We ran DFT-HSE06 on the (011) Al<sub>2</sub>BaSe<sub>4</sub> surface (space group Cccm, #66) (terminated by 2 Se over BaAl<sub>2</sub>, from the bulk band edges) and found that its electron affinity is 2.66 eV. When the (110) monoclinic cupric fluoride surface (space group P2<sub>1</sub>/c, #14) (terminated by a half layer of F over a half layer of Cu, a half layer of F and Cu, from the bulk band edges) is calculated with DFT-r2SCAN, the electron affinity is 5.79 eV. We ran DFT-HSE06 on the (001) surface of Y(SeO3)F (space group P21/m) (ending in O over Se, from the bulk band edges) and found that its electron affinity is 2.06 eV. When the (01-15) palmierite-type strontium orthovanadate surface (terminated by O over 2 O, from the bulk band edges) is calculated with DFT-r2SCAN, the electron affinity is 2.71 eV. We ran DFT-HSE06 on the (11-1) surface of Cu2Ga2TeSe3 (space group C2) (ending in CuGaTeSe over GaSe2, from the bulk band edges) and found that its electron affinity is 4.26 eV. We ran DFT-HSE06 on the (100) surface of Ba2YCu5S6 (space group C2/m) (ending in Ba over S, from the bulk band edges) and found that its electron affinity is 1.21 eV. When the (0001) kutnohorite CaMnC<sub>2</sub>O<sub>6</sub> surface (terminated by a half layer of Ca over CO<sub>3</sub>, from the bulk band edges) is calculated with r2SCAN+U, the electron affinity is 0.60 eV. We ran r2SCAN+rVV10 on the (101) ZnBa<sub>2</sub>S<sub>3</sub> surface (space group Pnma, #62) (terminated by a half layer of Zn over 2 S, from the bulk band edges) and found that its electron affinity is 3.05 eV. We ran DFT-r2SCAN on the (001) Na<sub>2</sub>KP<sub>3</sub>O<sub>9</sub> surface (space group P-1, #2) (terminated by O over 2 O, from the bulk band edges) and found that its electron affinity is 0.97 eV. When the (001) Ge<sub>7</sub>Si<sub>25</sub> surface (space group P1, #1) (terminated by Ge<sub>2</sub>Si<sub>2</sub> over GeSi<sub>3</sub>, Ge<sub>2</sub>Si<sub>2</sub> and 4 Si, from the bulk band edges) is calculated with DFT-HSE06, the electron affinity is 4.00 eV. In the lab, CdSe (hexagonal, P63mc) shows an electron affinity of 4.95 eV. When the (10-10) face of cadmoselite (cadmium selenide) (terminated by CdSe over CdSe, from the bulk band edges) is calculated with DFT-HSE06, the electron affinity is 4.74 eV. We ran r2SCAN+rVV10 on the (101) Zn<sub>2</sub>Cd<sub>2</sub>TeSe<sub>3</sub> surface (space group C2, #5) (terminated by ZnSe over Cd<sub>2</sub>TeSe, from the bulk band edges) and found that its electron affinity is 4.52 eV. We ran DFT-HSE06 on the (1-10) CoC<sub>8</sub>O<sub>4</sub>F<sub>4</sub>·4H<sub>2</sub>O surface (space group P-1, #2) (terminated by a half layer of O over H, from the bulk band edges) and found that its electron affinity is 2.62 eV. We ran DFT-HSE06 on the (11-20) Zn<sub>4</sub>SeS<sub>3</sub> surface (space group R3m, #160) (terminated by Zn<sub>4</sub>SeS<sub>3</sub> over Zn<sub>4</sub>SeS<sub>3</sub>, from the bulk band edges) and found that its electron affinity is 3.57 eV. When the (11-20) surface of Cs3NaMo2O8 (space group P-3m1) (ending in 2 O over Cs3NaMo2O4, from the bulk band edges) is calculated with DFT-HSE06, the electron affinity is 1.63 eV. We ran DFT-HSE06 on the (10-10) Mg<sub>2</sub>SeS surface (space group P3m1, #156) (terminated by MgSe over MgS, from the bulk band edges) and found that its electron affinity is 3.30 eV.